Simulation summary

Mo self-adatom on the (321) face of BCC Mo, ideal, unreconstructed surface by PBEsol + transition-state theory with r²SCAN vibrations (remark: the same calculation in r2SCAN missed its lab check) -> decimal logarithm of the defect diffusivity in cm²/s for surface migration along [-111] at 300 °C -8.1, decimal logarithm of the thickness-weighted surface mass diffusivity δD in cm³/s at 100 °C, [-111] direction -27.2, decimal logarithm of the thickness-weighted surface mass diffusivity δD in cm³/s at 300 °C, [-111] direction -21.1, decimal logarithm of the thickness-weighted surface mass diffusivity δD in cm³/s at 400 °C, [-111] direction -19.4
gas-phase dissociative ionization e⁻ + GeCl3(OiPr) → GeCl2(OiPr)⁺ + Cl + 2 e⁻ by B2GP-PLYP-D3(BJ)//ωB97X-D3(BJ) (remark: not checked against measurements) -> thermochemical threshold at 0 K 11.62 eV
amorphous Ga2O3 (a-Ga2O3), Ga atom (neighbours O at 1.86, 1.88, 2.05 and 2.15 Å; H at 1.64 Å; nearest metal Ga at 3.07 Å; 1.64 Å from the defect) at an O vacancy holding one H (charge +1; as H on metal; the missing O was bonded to 3 Ga; nearest metals Ga at 1.8 Å, Ga at 1.8 Å, Ga at 2.6 Å, Ga at 3.1 Å and Ga at 3.4 Å) by HSE06 ΔSCF on r²SCAN geometries (remark: not checked against measurements; a learned potential made the glass; without the cell's charged background, about 0.2 eV higher per unit of positive charge) -> Ga 2p core-level shift (CLS) from the mean Ga binding energy in the pristine film 0.63 eV
Si(111) with top-site H termination (one H per top Si atom) and 7.8 F per nm² substituted for H, 1.15 nm² supercell by r²SCAN+rVV10 -> mean net atomic charge (Bader) of added F with 1 Si neighbors -0.86 e, average F–Si bond length of added F bonded to 1 Si 1.602 Å
CH3OH adsorbed on Sc/Si-terminated ScSi(010) (axes c < a < b) by r²SCAN+rVV10//rev-vdW-DF2 (remark: the same calculation in rev-vdW-DF2 missed its lab check; the program warned about an electronic state) -> adsorption energy, with more negative values meaning stronger binding -1.02 eV, ΔEf (vs. CH4(g), H2O(g), H2(g)) 0.26 eV
clean Si(001)-(2×1) whose top two atomic layers are Ge, reaction Si2H6(g) → Si2H5* + H* (dissociative adsorption) at the two atoms of one dimer (bare Ge and bare Ge), 2.36 nm² supercell by r²SCAN+rVV10 -> Si–Ge distance for the bond formed in the reaction, in the product 2.38 Å, H–Ge distance for the bond formed in the reaction, in the product 1.54 Å
C_i at the NiSi2(111)/3C-SiC(111) CSL interface (both surfaces Si-terminated), one solute per 1.13 nm² of interface, lattice-matched at 9:13 surface cells with a 13.9° twist, mismatch strain of 2.9% and 2.9% taken up by SiC by RPBE (remark: not checked against measurements; an idealized interface, with no sites tried inside the SiC) -> energy of the solute at its most stable segregation site minus that at an interstitial site in bulk NiSi2 -1.67 eV
beta-Si3N4 (0001) with 6.0 OH and 6.0 NH groups per nm², HfCl4 adsorbed on a full inhibitor layer of (dimethylamino)trimethylsilane (bound by SiMe3(NMe2) + H* → SiC3H9* + C2H7N; 2.0 per nm²), less one molecule per cell,, surface cell area 1.50 nm² by transition-state theory on HSE06-D3(BJ)//r²SCAN+rVV10 (remark: not checked against measurements; the slab has a lower form; with estimated vibrations) -> Ea(molecular desorption, 250 °C) in the Arrhenius rate law 1.98 eV, log10 of the molecular desorption rate constant in s⁻¹ at 150 °C -5.6, log10 of the molecular desorption rate constant in s⁻¹ at 250 °C -1.0, log10 of the molecular desorption rate constant in s⁻¹ at 350 °C 2.0